[rev-vdW-DF2] TMS-functionalized SiO2(101) (α-cristobalite, 2.4 OTMS and 2.4 OH per nm²), band of the symmetric C-H stretch of CH3 bonded to Si (5 modes per cell) at the reacting site after the step O-H* + SiMe3(NMe2) → O-SiMe3* + HNMe2, 1.6 nm² cell (remark: one of several forms of this termination; the product may have lower forms): average length of the stretching bonds = 1.103 Å